Computed values

| formula | symmetry | case | theory | remark | result |
|---|---|---|---|---|---|
| wurtzite GaN | P63mc | As on N's site next to Be on Ga's site, charge +1, Cs symmetry | PBEsol at r2SCAN's lattice | the structure may be metastable in r2SCAN; the structure changed as it relaxed | mean distance from Be to 3 N neighbours (for the defect's Be) 1.706 Å |
| aluminum nitride (AlN) | - | defect pair of an oxygen substitutional on nitrogen and a beryllium substitutional on aluminum (O_{N}–Be_{Al}), Cs geometry, charge q = 0 | HSE06 at r2SCAN's lattice | - | mean distance from Be to 3 N neighbours (for the defect's Be) 1.721 Å; mean distance from O to 3 Al neighbours (for the defect's O) 1.852 Å |